First-principles data

When the (010) surface plane of Y2PdAuAl4 (Amm2, #38) (10.9 Å thick film) is calculated with SCAN+rVV10 (remark: doubtful: it includes the strain energy of another functional's geometry), the γ_surf is 1.73 J/m².
When the (100) surface plane of RhPd3 (I4/mmm, #139) (7.7 Å thick film) is calculated with DFT-LDA, the net magnetic moment μ is 0.00 μB/atom.
We ran r2SCAN meta-GGA on Sn substituting for Al in CoPtNiAl (Cm) (1 in 9) and found that its a is 4.734 Å, its b lattice parameter is 2.733 Å, its lattice parameter c is 8.247 Å, its doped-site bond distance d_avg, averaged over the 12 nearest neighbours is 2.736 Å and its relative change in volume per atom is 1.770 %.
When an In-on-Al substitution (In_Al) (7-fold site) in Sr3Au2Al7 (C2/m, #12) (1 out of 21) is calculated with HSEsol, the DOS within ~0.4 eV of E_F is 0.352 states/eV per atom.
We ran r2SCAN meta-GGA on Lu2SbPO8 (P-42m, #111) (remark: doubtful: the cell and its end members may not have kept one structure) and found that its mixing energy relative to LuPO4 and LuSbO4 in the P4/nbm structure is 42.36 meV per atom.
When a neutral Co vacancy (14-fold site) in Ti5Co6Cu (C2/m) (24-atom cell) is calculated with r2SCAN meta-GGA, the DOS within ~0.4 eV of E_F is 0.749 states/eV per atom.
We ran PET-MAD-S 1.6 (machine-learned potential) on AgCuIn2TeS3 (Cm, #8) and found that its G_VRH is 17.19 GPa, its Hill-averaged Young's modulus is 46.77 GPa, its highest Γ-point phonon frequency of the simulation cell is 306.9 1/cm, its mixing energy relative to AgCuIn2S4 and AgCuIn2Te4 in the I-42m structure is 18.62 meV per atom, its Poisson's ratio (Voigt–Reuss–Hill average) is 0.360 and its longitudinal acoustic velocity (polycrystalline average) is 3.874 km/s.
When LuNiAl2 (Cmcm) is calculated with PBEsol+DMFT, the long-time d-shell moment in the paramagnet (maximum over sites) is 0.000 μB, the largest equal-time local magnetic moment of any d shell is 0.981 μB and the m*/m_band is 1.044.
We ran r2SCAN meta-GGA on a neutral vacant Si site (Va_Si) in GdFeSi (P4/nmm, #129) (relative to the pure elements, supercell of 24 atoms) (remark: doubtful) and found that its formation energy E_f is 2.74 eV.
When InYAl2N4 (P3m1, #156) (+3% biaxial strain in the (0001) plane, indexed on the ordered cell) is calculated with HSE06 hybrid DFT, the calculated widest band gap in the vicinity of the Fermi level is 2.401 eV and the calculated HOMO-LUMO energy gap ΔE_HL is 2.401 eV.
When neutral interstitial O (O_i) in Cu2NiSnO4 (P2/m, #10) (32-atom supercell) is calculated with r2SCAN meta-GGA, the maximum displacement of a host atom from its unrelaxed position is 0.325 Å.
When the (11-20) surface of Ca4N2ClI (R-3m) (3.7 Å film) is calculated with PET-OMAD-S (machine-learned potential), the γ_surf is 0.57 J/m².